- petedunnite (CaZnSi2O6): DD-r²SCANH with spin-orbit coupling excess of the least direct gap over the band gap by DD-r2SCANH 0.20 eV
- Ca4SiN4 [P2_1/c]: DD-r²SCANH excess of the least direct gap over the band gap by DD-r2SCANH 0.00 eV
- Sr3AlHO4 [I4/mcm]: DD-r²SCANH with spin-orbit coupling excess of the least direct gap over the band gap by DD-r2SCANH 0.02 eV
- Ge2SiSe6 [Ibam]: DD-r²SCANH with spin-orbit coupling excess of the least direct gap over the band gap by DD-r2SCANH 0.20 eV
- Ba2HfTiO6 [Fm-3m]: DD-r²SCANH with spin-orbit coupling excess of the least direct gap over the band gap by DD-r2SCANH 0.00 eV
- strontium tellurate [Pbcn]: DD-r²SCANH with spin-orbit coupling excess of the least direct gap over the band gap by DD-r2SCANH 0.02 eV
- Sr8As5I [I-4]: DD-r²SCANH with spin-orbit coupling excess of the least direct gap over the band gap by DD-r2SCANH 0.00 eV
- CuInMo2O8 [C2/c]: DD-r²SCANH with spin-orbit coupling excess of the least direct gap over the band gap by DD-r2SCANH 0.09 eV
- LaSbS3 [P2_1/c]: DD-r²SCANH with spin-orbit coupling excess of the least direct gap over the band gap by DD-r2SCANH 0.06 eV
- Hg3Al2Se6 [C2]: DD-r²SCANH with spin-orbit coupling excess of the least direct gap over the band gap by DD-r2SCANH 0.00 eV
- BaNb4O11 [P6_322]: DD-r²SCANH with spin-orbit coupling excess of the least direct gap over the band gap by DD-r2SCANH 0.18 eV
- Ba2CuO2Cl [R-3m]: DD-r²SCANH with spin-orbit coupling excess of the least direct gap over the band gap by DD-r2SCANH 0.00 eV
- Ca12Bi7Ge12SbO48 [R-3]: DD-r²SCANH with spin-orbit coupling excess of the least direct gap over the band gap by DD-r2SCANH 0.00 eV
- ZnGe3Nb2O9 [Cm]: DD-r²SCANH with spin-orbit coupling excess of the least direct gap over the band gap by DD-r2SCANH 0.46 eV
- cubic lanthanum aluminium oxide [Pm-3m]: DD-r²SCANH with spin-orbit coupling excess of the least direct gap over the band gap by DD-r2SCANH 0.12 eV
- Ra3Bi2O8 [R-3m]: DD-r²SCANH with spin-orbit coupling excess of the least direct gap over the band gap by DD-r2SCANH 0.00 eV